* SiHI2 adsorbed on the N(CH3)2-precovered, Si-terminated C54-TiSi2(111) surface (3.7 N(CH3)2/nm²), A = 1.36 nm²: rev-vdW-DF2 (remark: the layer rearranges into a higher form than its reference, and a lower one may exist) d(Si_ads–Ti_surf), shortest 2.56 Å, d_min(Si_ads-Si_surf) 2.76 Å, longest I-Si bond length in the adsorbate 2.71 Å, internal Si-H bond length of the adsorbate 1.50 Å